Simulation summary

transition-state theory on r2SCAN+rVV10 (no better than guessing on published processes) predicts that the initial uptake of tricarbonyl(trimethylenemethane)ruthenium with no inhibitor on bare Ru(0001) versus α-cristobalite SiO2(101) with 4.9 single silanols per nm² (precursor at 10 Pa) (remark: this method missed its lab check on sticking probabilities; first steps on ideal surfaces, not a film's selectivity; this approach missed its lab check on selectivity; uptake on Ru(0001) may be too high; uptake on hydroxylated cristobalite may be too low) has a log10 uptake-rate selectivity of Ru(0001) over hydroxylated cristobalite at 150 °C of 11.9.